When gaseous Ge(Me-amd)2 (name: bis(N,N'-dimethylacetamidinato)germanium) is calculated with ωB97X-D3(BJ), the Hirshfeld atomic charge of Ge is 0.21 e and the Hirshfeld charge on each N,N'-dimethylacetamidinato ligand is -0.10 e.